{"formula": "gas-phase reaction Ge(iPr)Cl3 → GeCl3 + iPr", "xc": "r²SCAN-D4//PBE0-D3(BJ)", "bond dissociation enthalpy, ΔH_298 [kJ mol⁻¹]": 276.3}